First-principles data

Q: What does HSE give for magnesium vanadium oxide (Mg3VO4) in P2/c, no. 13 (temperature: 300, grain: 20)?
A: The proportion of heat-carrying phonon scattering due to 4-phonon interactions at 300 K (Peierls-Boltzmann equation, HSE06 hybrid functional) is 5.6 % and the MFP below which phonons contribute 50% of κ_lat at 300 K (HSE06, BTE) is 50.5 nm.

Q: What does HSE give for GdAl(BO3)2 in Ibam, no. 72 (temperature: 300)?
A: The proportion of heat-carrying phonon scattering due to 4-phonon interactions at 300 K (Peierls-Boltzmann equation, HSE06 hybrid functional) is 7.0 % and the MFP below which phonons contribute 50% of κ_lat at 300 K (HSE06, BTE) is 21.8 nm.

Task: estimate the HSE result for MoGeAs in C2/m, no. 12 (temperature: 300).
Answer: proportion of heat-carrying phonon scattering due to 4-phonon interactions at 300 K (Peierls-Boltzmann equation, HSE06 hybrid functional) 3.3 %, MFP below which phonons contribute 50% of κ_lat at 300 K (HSE06, BTE) 48.4 nm and κ_L enhancement of the isotopically pure crystal over natural abundance at 300 K in HSE06 9.6 %

Task: estimate the HSE result for tin arsenide (SnAs2) in Pnma, no. 62 (temperature: 300).
Answer: proportion of heat-carrying phonon scattering due to 4-phonon interactions at 300 K (Peierls-Boltzmann equation, HSE06 hybrid functional) 10.2 % and MFP below which phonons contribute 50% of κ_lat at 300 K (HSE06, BTE) 41.8 nm

Task: estimate the HSE result for AlV3O6F2 in Pmma (temperature: 300).
Answer: proportion of heat-carrying phonon scattering due to 4-phonon interactions at 300 K (Peierls-Boltzmann equation, HSE06 hybrid functional) 5.6 % and MFP below which phonons contribute 50% of κ_lat at 300 K (HSE06, BTE) 25.3 nm

Task: estimate the HSE result for strontium nickel aluminum oxide (SrNi7Al6O18) in P-1, no. 2 (temperature: 300).
Answer: proportion of heat-carrying phonon scattering due to 4-phonon interactions at 300 K (Peierls-Boltzmann equation, HSE06 hybrid functional) 7.9 % and MFP below which phonons contribute 50% of κ_lat at 300 K (HSE06, BTE) 11.2 nm

Q: What does HSE give for bismuth nickel oxide (BiNiO4) in I41md, no. 109 (temperature: 300)?
A: The proportion of heat-carrying phonon scattering due to 4-phonon interactions at 300 K (Peierls-Boltzmann equation, HSE06 hybrid functional) is 7.1 % and the MFP below which phonons contribute 50% of κ_lat at 300 K (HSE06, BTE) is 40.9 nm.

Q: What does HSE give for PaMnCSb in P4/nmm, no. 129 (temperature: 300)?
A: The proportion of heat-carrying phonon scattering due to 4-phonon interactions at 300 K (Peierls-Boltzmann equation, HSE06 hybrid functional) is 7.0 % and the MFP below which phonons contribute 50% of κ_lat at 300 K (HSE06, BTE) is 18.8 nm.

Q: What does HSE give for copper palladium oxide (CuPdO2) in Pmna, no. 53 (temperature: 300)?
A: The proportion of heat-carrying phonon scattering due to 4-phonon interactions at 300 K (Peierls-Boltzmann equation, HSE06 hybrid functional) is 8.0 %, the MFP below which phonons contribute 50% of κ_lat at 300 K (HSE06, BTE) is 199.8 nm and the κ_L enhancement of the isotopically pure crystal over natural abundance at 300 K in HSE06 is 7.0 %.

Q: What does HSE give for lanthanum vanadium oxide (La3VO6) in Cmc21, no. 36 (temperature: 300)?
A: The proportion of heat-carrying phonon scattering due to 4-phonon interactions at 300 K (Peierls-Boltzmann equation, HSE06 hybrid functional) is 9.5 % and the MFP below which phonons contribute 50% of κ_lat at 300 K (HSE06, BTE) is 25.8 nm.

Q: What does HSE give for copper zinc oxide (CuZn4O5) in I-4, no. 82 (temperature: 300)?
A: The proportion of heat-carrying phonon scattering due to 4-phonon interactions at 300 K (Peierls-Boltzmann equation, HSE06 hybrid functional) is 14.0 %, the MFP below which phonons contribute 50% of κ_lat at 300 K (HSE06, BTE) is 21.7 nm and the κ_L enhancement of the isotopically pure crystal over natural abundance at 300 K in HSE06 is 1.5 %.

Q: What does HSE give for vanadium fluoride (VF2) in Pa-3, no. 205 (temperature: 300)?
A: The proportion of heat-carrying phonon scattering due to 4-phonon interactions at 300 K (Peierls-Boltzmann equation, HSE06 hybrid functional) is 6.3 % and the MFP below which phonons contribute 50% of κ_lat at 300 K (HSE06, BTE) is 25.4 nm.

Q: What does HSE give for GeV(BO3)2 in R-3, no. 148 (temperature: 300)?
A: The proportion of heat-carrying phonon scattering due to 4-phonon interactions at 300 K (Peierls-Boltzmann equation, HSE06 hybrid functional) is 2.2 %, the MFP below which phonons contribute 50% of κ_lat at 300 K (HSE06, BTE) is 68.3 nm and the κ_L enhancement of the isotopically pure crystal over natural abundance at 300 K in HSE06 is 2.9 %.

Task: estimate the HSE result for strontium copper tin oxide (SrCu3Sn4O12) in Im-3, no. 204.
Answer: proportion of heat-carrying phonon scattering due to 4-phonon interactions at 300 K (Peierls-Boltzmann equation, HSE06 hybrid functional) 5.3 %

Task: estimate the HSE result for La2W3O12 in C2/c (temperature: 300).
Answer: proportion of heat-carrying phonon scattering due to 4-phonon interactions at 300 K (Peierls-Boltzmann equation, HSE06 hybrid functional) 11.1 % and MFP below which phonons contribute 50% of κ_lat at 300 K (HSE06, BTE) 18.3 nm

Task: estimate the HSE result for PtVO4 in Cmmm (temperature: 300).
Answer: proportion of heat-carrying phonon scattering due to 4-phonon interactions at 300 K (Peierls-Boltzmann equation, HSE06 hybrid functional) 4.4 % and MFP below which phonons contribute 50% of κ_lat at 300 K (HSE06, BTE) 95.1 nm

Q: What does HSE give for SrFe2O4 in P21 (temperature: 300)?
A: The proportion of heat-carrying phonon scattering due to 4-phonon interactions at 300 K (Peierls-Boltzmann equation, HSE06 hybrid functional) is 10.8 % and the MFP below which phonons contribute 50% of κ_lat at 300 K (HSE06, BTE) is 27.1 nm.

Q: What does HSE give for copper aluminum fluoride (CuAlF5) in C2/c, no. 15 (temperature: 300)?
A: The proportion of heat-carrying phonon scattering due to 4-phonon interactions at 300 K (Peierls-Boltzmann equation, HSE06 hybrid functional) is 21.8 % and the MFP below which phonons contribute 50% of κ_lat at 300 K (HSE06, BTE) is 2.7 nm.

Q: What does HSE give for LiWOF4 in P4/n, no. 85 (temperature: 300)?
A: The proportion of heat-carrying phonon scattering due to 4-phonon interactions at 300 K (Peierls-Boltzmann equation, HSE06 hybrid functional) is 39.5 % and the MFP below which phonons contribute 50% of κ_lat at 300 K (HSE06, BTE) is 3.2 nm.

Task: estimate the HSE result for MgMnSe2 in P-4m2 (temperature: 300).
Answer: proportion of heat-carrying phonon scattering due to 4-phonon interactions at 300 K (Peierls-Boltzmann equation, HSE06 hybrid functional) 17.7 % and MFP below which phonons contribute 50% of κ_lat at 300 K (HSE06, BTE) 172.5 nm

Q: What does HSE give for Cu2SiO4 in I41/amd, no. 141 (temperature: 300)?
A: The proportion of heat-carrying phonon scattering due to 4-phonon interactions at 300 K (Peierls-Boltzmann equation, HSE06 hybrid functional) is 6.7 % and the MFP below which phonons contribute 50% of κ_lat at 300 K (HSE06, BTE) is 38.0 nm.

Q: What does HSE give for copper palladium oxide (CuPd3O4) in Cmmm, no. 65 (temperature: 300)?
A: The proportion of heat-carrying phonon scattering due to 4-phonon interactions at 300 K (Peierls-Boltzmann equation, HSE06 hybrid functional) is 6.4 %, the MFP below which phonons contribute 50% of κ_lat at 300 K (HSE06, BTE) is 205.1 nm and the κ_L enhancement of the isotopically pure crystal over natural abundance at 300 K in HSE06 is 11.0 %.

Q: What does HSE give for HfV(BO3)2 in R-3, no. 148 (temperature: 300, grain: 50)?
A: The proportion of heat-carrying phonon scattering due to 4-phonon interactions at 300 K (Peierls-Boltzmann equation, HSE06 hybrid functional) is 3.2 %, the MFP below which phonons contribute 50% of κ_lat at 300 K (HSE06, BTE) is 72.5 nm and the bulk-normalised phonon thermal conductivity κ_ph/κ_ph,bulk at grain size d = 50 nm and T = 300 K (HSE06) is 45 %.

Task: estimate the HSE result for nickel manganese oxide (Ni4MnO5) in R-3m, no. 166 (temperature: 300, grain: 20).
Answer: proportion of heat-carrying phonon scattering due to 4-phonon interactions at 300 K (Peierls-Boltzmann equation, HSE06 hybrid functional) 8.1 % and MFP below which phonons contribute 50% of κ_lat at 300 K (HSE06, BTE) 66.8 nm